Calculations on the vacancy–zirconium complex (VO–ZrHf) in m-hafnium oxide (charge -1, spin 1/2, on the O site with 4 Hf at a mean 2.20 Å, about C1 symmetry, nucleus: Hf with 7 O at 2.04 to 2.25 Å, 5.74 Å from the atom with the most spin) with PBEsol on HSE06 geometries (remark: hardly checked against measurements for such a metal; the orbital term is left out, and may be large; the isotropic part lacks core polarization) yield a ¹⁷⁷Hf isotropic hyperfine parameter a_iso of 19.6 MHz and an axial part (A∥ − A_iso)/2 of the ¹⁷⁷Hf hyperfine tensor of -0.48 MHz.